Calculated properties

When monoclinic Cs₃TlBr₆ [P2₁/c, #14] is calculated with r2SCAN+rVV10, the Br 4p-band center vs. VBM (occupied states) is -0.71 eV.